Computed values

- Ni3ZnSi2 [#191], neutral missing Si atom, relative to the pure elements, supercell of 36 atoms: GGA-PBEsol defect formation energy 3.0 eV
- In3Al2Sb5 [Cm], neutral In-on-Sb antisite (site 3 of 3), 30-atom cell, from the pure elements: rSCAN (remark: doubtful: it includes the strain energy of another functional's geometry) defect formation energy 1.9 eV
- La2Au3Ga5 [#115], neutral La antisite on the Ga site (site 1 of 4), relative to the pure elements, supercell of 30 atoms: SCAN+rVV10 (remark: doubtful: it includes the strain energy of another functional's geometry) defect formation energy -0.5 eV
- Zr4RhCo [#97], neutral H in an interstitial position, relative to the pure elements, supercell of 24 atoms: HSE (remark: doubtful: it includes the strain energy of another functional's geometry) defect formation energy -0.9 eV
- La2Rh4AuAs3 [#115], neutral La antisite on the Rh site (site 2 of 3), relative to the pure elements, supercell of 30 atoms: r2SCAN+SOC (remark: doubtful: it includes the strain energy of another functional's geometry) defect formation energy 1.0 eV
- In6P2As3Sb [#10], neutral Sb antisite on the P site, relative to the pure elements, supercell of 24 atoms: r2SCAN-L (remark: doubtful: it includes the strain energy of another functional's geometry) defect formation energy 0.2 eV
- TiW2NbO8 [Pmmm], neutral W vacancy (site 1 of 2), 36-atom cell, from the pure elements: r²SCAN defect formation energy 0.1 eV
- HfZr4Se7Te3 [#156], neutral missing Zr atom (site 4 of 4), relative to the pure elements, supercell of 45 atoms: MS1 (remark: doubtful: it includes the strain energy of another functional's geometry) defect formation energy 7.7 eV
- SrCa8Sb6 [R-3], neutral Ar interstitial, 30-atom cell, from the pure elements: MS-B86bl (remark: doubtful: it includes the strain energy of another functional's geometry) defect formation energy 1.6 eV
- SrRh2Ga2 [#139], neutral missing Ga atom, relative to the pure elements, supercell of 25 atoms: r2SCAN+SOC (remark: doubtful: it includes the strain energy of another functional's geometry) defect formation energy 2.9 eV
- AgAuAl2O4 [P-6m2], neutral Ag vacancy, 32-atom cell, from the pure elements: GGA-PBEsol defect formation energy 0.5 eV
- InGaAl2N4 [Amm2], neutral In vacancy, 32-atom cell, from the pure elements: rSCAN (remark: doubtful: it includes the strain energy of another functional's geometry) defect formation energy 5.7 eV
- MgTiGa2 [#123], neutral missing Ti atom, relative to the pure elements, supercell of 32 atoms: SevenNet-0 (machine-learned potential) (remark: doubtful: it relaxed to a cell whose proportions differ from the given one's by over 8%) defect formation energy 1.4 eV
- Ta2Si [Pnma], neutral Ta vacancy (9-fold site), 24-atom cell, Si-rich: r²SCAN defect formation energy 2.8 eV
- Ba2Pt8As [#8], neutral As antisite on the Pt site (next to 1 As), relative to the pure elements, supercell of 33 atoms: SevenNet-0 (machine-learned potential) defect formation energy -0.3 eV
- La2NiS [Cmcm], neutral S interstitial, 32-atom cell, from the pure elements: HSE (remark: doubtful: it includes the strain energy of another functional's geometry) defect formation energy -3.1 eV
- CrI3 (chromic iodide) [#162], neutral missing Cr atom, supercell of 24 atoms, under chromium-rich conditions: r2SCAN+D3(BJ) defect formation energy 4.4 eV
- CaRh6As4 [#187], neutral missing As atom (6-fold site), relative to the pure elements, supercell of 33 atoms: HSE (remark: doubtful: it includes the strain energy of another functional's geometry) defect formation energy 2.9 eV
- K3ScTa2O9 [#164], neutral missing Ta atom, relative to the pure elements, supercell of 30 atoms: SevenNet-0 (machine-learned potential) defect formation energy 15.3 eV
- In3Al2P4Sb [Cm], neutral Al vacancy (next to 1 P and 3 Sb), 30-atom cell, from the pure elements: WC (remark: doubtful: it includes the strain energy of another functional's geometry) defect formation energy 2.3 eV
- Y3PtAl3Si2 [#189], neutral Y self-interstitial, relative to the pure elements, supercell of 27 atoms: optB88-vdW (remark: doubtful: it includes the strain energy of another functional's geometry) defect formation energy 5.9 eV
- Sr2NiCuP2 [P-6m2], neutral P interstitial, 24-atom cell, from the pure elements: BEEF-vdW (remark: doubtful: it includes the strain energy of another functional's geometry) defect formation energy 1.3 eV
- Sn3GeSi2N8 [R3m], neutral N vacancy (next to 1 Ge), 28-atom cell, from the pure elements: optPBE-vdW defect formation energy 1.5 eV
- Ca2Sc2Sb2P [#139], neutral missing Ca atom, relative to the pure elements, supercell of 35 atoms: MACE-MPA-0 (machine-learned potential) defect formation energy 2.0 eV